Simulation summary

freestanding Hf₀.₅Zr₀.₅O₂ membrane with (011) faces and 6 cation layers, derived from the monoclinic P21/c polymorph, alternating Hf and Zr planes, bare surfaces by r²SCAN on r²SCAN+rVV10 geometries (remark: not checked against measurements) -> surface energy σ (mean of both faces) 1.7 J/m2, ΔE_tot w.r.t. the bulk P21/c phase 649.6 meV per cation, magnitude of the vacuum potential step across the slab 0.00 eV
polar o-phase (Pca21) HfO₂ (111) film with 8 layers of metal ions and vacuum on both sides, spontaneous polarization along c, positive termination takes up 1 OH⁻ and negative termination 1 H⁺, both per 45 Å² by one-shot HSE06 on r²SCAN+rVV10 orbitals and geometries (remark: not checked against measurements) -> surface energy σ (mean of both faces, relative to the crystal and free H2O at 0 K) 1.0 J/m2, energy with respect to the bulk monoclinic (P21/c) phase and isolated H₂O at 0 K 241.7 meV per cation, energy of the uncleaved crystal above the bulk monoclinic phase (space group P21/c) 71.9 meV per cation, ΔE_rxn per pair of charges added to the faces (clean-slab reference, H₂O consumed, exothermic if negative) -2.714 eV
unsupported 6-cation-layer ZrO₂ (100) slab cleaved from the antipolar Pbca phase, H₂O adsorbed on both surfaces at 4 per 27 Å² each, indexed to lattice parameters 10.1, 5.3 and 5.1 Å by r²SCAN on r²SCAN+rVV10 geometries (remark: the same calculation in r2SCAN+rVV10 missed its lab check) -> surface energy σ (mean of both faces, relative to the crystal and free H2O at 0 K) -0.9 J/m2, total-energy change on adsorption per H₂O added to the pristine slab (negative if stabilizing) -1.158 eV
unsupported 4-cation-layer slab model of the brookite TiO₂ (010) surface, indices defined for lattice constants 9.2, 5.4, 5.1 Å, nothing adsorbed by one-shot HSE06 on r²SCAN+rVV10 orbitals and geometries (remark: not checked against measurements) -> surface energy σ (mean of both faces) 0.9 J/m2